{"formula": "an extra Ru atom in amorphous HfSiO4", "case": "charge +2, mean over cells", "xc": "r²SCAN", "remark": "a learned potential made the glass", "Bader net charge q_B of Ru at the initial site of the migration path [e]": 1.24, "total magnetic moment in the initial state of migration [Bohr magnetons]": 2.7, "nearest-neighbour distance of Ru in the initial state of migration [Å]": 2.05, "host strain energy at the start of the migration path [eV]": 2.35}
{"formula": "(0001) face of ruthenium with 25% of its hcp hollows filled by oxygen in a 2×2 superstructure", "case": "surface Ru atom (bonded to O and 9 Ru, and to Cl of the adsorbate; 1.1 Å below the adsorbate-free surface's top heavy atom; one of 3 alike) beside the adsorbed product of the step TiCl4 → TiCl3* + Cl*, adsorption density 0.99 nm⁻²", "xc": "r²SCAN on r²SCAN+rVV10 geometries", "remark": "the product may have lower forms", "Ru Bader charge (ground state) [e]": 0.36, "Q_Bader of Ru (final state, incl. core-hole charge) [e]": 0.03, "initial-state ΔBE(Ru 3d5/2) range across like atoms (max − min) [eV]": 0.26}